DFT results

Formula  Symmetry  Case  Theory  Remark  Result  experiment
Ba4Pd4Si4H  R3  no spin  r2SCAN  -  cell volume per atom 23.4 Å³/atom  -
AlGeO2  R-3m  -  r2SCAN  -  net magnetic moment μ 0.00 μB/atom  -
ZnAl2Se2S2  C2  -  DD-r2SCANH with spin-orbit coupling  -  calculated VBM–CBM gap 4.15 eV  -
V12RhGe3  Pmmm  -  r2SCAN  -  G 91 GPa; Young modulus 238 GPa  -
Ca2Ag3Zn  Cm  -  revTPSS  -  formation energy -0.22 eV per atom  -
FeCo5  P-3m1  -  r2SCAN  62% if the elements aren't told apart  Wulff area fraction of the main facet family 32 %  -
GdPt  Pnma  -  BEEF-vdW  -  density 12.44 g/cm3; density of states at the Fermi level 0.72 per eV per atom  -
Y2InN  Cmcm  -  r2SCAN  -  γ (most stable face and termination) 1.03 J/m^2; work function ϕ of the energetically favoured termination of the easiest-to-form crystal face 3.00 eV  -
Na6Hf2O7  P-1  -  r2SCAN+rVV10  -  compression modulus 88 GPa  -
SrPbO2  P2_1/m  scheme: MBD-FI, parts: layers  HSE06+TS (on r2SCAN+rVV10's structures)  -  exfoliation energy per unit area (HSE06+TS-vdW) 43.7 meV/Å²  -
SrUF6  Fm-3m  -  r2SCAN+rVV10  the magnetic order is undecided  maximum magnetic moment on an individual atom 1.66 μ_B; spontaneous magnetization 0.12 T; lowest energy among non-FM spin configurations, referenced to FM 0.0 meV per magnetic atom  -
Hf6C5H  C2/m  without spin polarization  r2SCAN  -  calculated VBM–CBM gap 0.00 eV  -
NiAs-type chromium monoantimonide  P6_3/mmc  (21-30) slab  r2SCAN  -  WF 4.59 eV  -
chalcopyrite copper gallium ditelluride  -  -  r2SCANh  -  calculated VBM–CBM gap 1.34 eV  band gap = 1.23 eV (chalcopyrite)
Tb3Si2S8I  C2/c  -  the study of doping limits (r2SCAN, against HSE06's band edges)  -  n-type doping limit (E_CBM − E_F) 0.99 eV; p-type doping limit above the VBM 0.80 eV  -
2H-carborundum  P6_3mc  iridium atom occupying a silicon lattice site  the study of a defect (r2SCAN, against HSE06's band edges)  -  defect formation energy at mid-gap under the most favorable growth conditions 4.83 eV  -
Mg7BeGa16Si8As32  I-42m  -  r2SCANh  -  calculated VBM–CBM gap 1.77 eV  -
La3BiO2  C2/m  (101) slab  r2SCAN+rVV10  -  E_surf 0.74 J/m^2  -
Tb2ZrAl9  P4/mmm  (112) slab  r2SCAN  -  E_surf 1.42 J/m^2  -
TaMoN  P4/nmm  -  r2SCAN  -  calculated VBM–CBM gap 0.00 eV  -
platinum digermanide  Fm-3m  (211) slab  r2SCAN  -  E_surf 0.82 J/m^2  -
Sc6O  P-31m  (11-21) slab  r2SCAN+rVV10  -  E_surf 1.41 J/m^2  -
Si3As4  I-42m  -  HSE06  -  calculated VBM–CBM gap 0.64 eV  -
ThONH  P2_1/m  -  HSE06  -  calculated minimum direct band gap 4.55 eV; bandgap calculated with spin–orbit coupling (SOC) 4.19 eV  -